DFT results

rhombohedral Pb$_{3}$MgPtTe$_{5}$ (No. 160); r2SCAN+SOC; formation energy -0.39 eV/atom
orthorhombic MoWO$_{5}$ (No. 38); PBEsol; formation energy -2.06 eV/atom
orthorhombic Be$_{2}$CdS$_{2}$Se (No. 36); PET-OMAD-S (machine-learned potential); formation energy -0.86 eV/atom
rhombohedral In$_{4}$BPSb$_{4}$ (No. 160); PBEsol; formation energy 0.17 eV/atom
orthorhombic TiVW$_{2}$ (No. 65); HSE06; formation energy -0.01 eV/atom
trigonal Sc$_{3}$Ag$_{2}$ (No. 164); PBEsol; formation energy -0.07 eV/atom
tetragonal NbCu$_{2}$ (No. 139); rMS-RPBEl; formation energy 0.06 eV/atom
triclinic PbAg$_{2}$SiS$_{3}$Se (No. 1); rev-vdW-DF2 (remark: doubtful: it includes the strain energy of another functional's geometry); formation energy -0.48 eV/atom
rhombohedral In$_{4}$LiI$_{5}$ (No. 166); PET-OMat-S (machine-learned potential); formation energy -0.71 eV/atom
tetragonal Ge$_{3}$SnTe$_{4}$ (No. 121); PBEsol; formation energy 0.12 eV/atom
BaAuSi (Pmma); HSE06 (remark: doubtful: it includes the strain energy of another functional's geometry); formation energy -0.57 eV/atom
orthorhombic CoPdAgIn (No. 47); optB88-vdW (remark: doubtful: it relaxed to a cell whose proportions differ from the given one's by over 8%); formation energy 0.03 eV/atom
monoclinic AuGaSSe (No. 8); rVV10; formation energy -0.22 eV/atom
monoclinic Co$_{2}$PtNi$_{2}$ (No. 12); optB88-vdW (remark: doubtful: it includes the strain energy of another functional's geometry); formation energy -0.02 eV/atom
cubic Ag$_{3}$VTe$_{4}$ (No. 215); TM; formation energy -0.06 eV/atom
LuSbO4 (I41/a); MACE-MPA-0 (machine-learned potential); formation energy -2.55 eV/atom
orthorhombic Sn$_{3}$HgS$_{4}$ (No. 65); PET-OMat-S (machine-learned potential); formation energy -0.31 eV/atom
tetragonal Pt$_{5}$Al (No. 123); LDA; formation energy -0.40 eV/atom
tetragonal CuAuHgSiSe$_{4}$ (No. 82); PET-OMat-S (machine-learned potential); formation energy -0.21 eV/atom
tetragonal Mg$_{2}$STe (No. 122); r2SCAN; formation energy -1.33 eV/atom
tetragonal Ga$_{2}$ZnGeN$_{4}$ (No. 82); PBEsol; formation energy -0.43 eV/atom
tetragonal Nb$_{3}$W$_{2}$Al (No. 123); PET-OMat-S (machine-learned potential); formation energy -0.08 eV/atom
monoclinic Bi$_{2}$InTe$_{2}$Se$_{2}$Cl (No. 8); PET-MAD-S 1.6 (machine-learned potential); formation energy -0.52 eV/atom
tetragonal TiVAl$_{6}$ (No. 123); PBEsol; formation energy -0.35 eV/atom
ZnB2GeO6 (R-3); r2SCAN+rVV10; formation energy -2.22 eV/atom
rhombohedral HgZn$_{4}$SeTe$_{4}$ (No. 160); PET-OMAD-S+D3(BJ) (machine-learned potential); formation energy -0.28 eV/atom
orthorhombic Ag$_{4}$Zn$_{2}$InGa (No. 65); HSE06; formation energy -0.01 eV/atom
tetragonal CoIrNi$_{2}$Cu$_{8}$ (No. 139); SevenNet-l3i5 (machine-learned potential); formation energy 0.06 eV/atom
orthorhombic Hf$_{2}$TaN$_{3}$ (No. 71); PET-MAD-S 1.6 (machine-learned potential); formation energy -1.62 eV/atom
trigonal Mg$_{4}$Bi (No. 164); BEEF-vdW; formation energy 0.03 eV/atom
cubic Ba$_{2}$OsH$_{6}$ (No. 225); WC; formation energy -0.57 eV/atom
Zr2TiS3H3Cl3 (Cm); optPBE-vdW; formation energy -1.38 eV/atom